According to DFT-PBEsol, neutral interstitial H in orthorhombic KNa4Cl5 (Immm) (30 atoms per supercell, pure elements as reference) has an E_form of 2.32 eV.
At the DFT-PBEsol level, LiCa (P4/mmm) (remark: doubtful: the cell and its end members may not have kept one structure) shows a ΔH_mix from the Fm-3m end members Ca and Li of 11.61 meV atom⁻¹.
At the SevenNet-l3i5 (machine-learned potential) level, the (010) surface of orthorhombic WMoSi4 (Cmmm) (thickness t = 15.6 Å) shows an E_surf of 1.71 J m-2.
According to DFT (LDA), S replacing P in trigonal Al3PAsSb (P3m1) (site fraction 1/4) has a unit-cell parameter a of 4.073 Å, a c lattice constant of 9.856 Å, a mean dopant-site bond length (CN = 4) of 2.477 Å and a change in cell volume per atom of -0.168 %.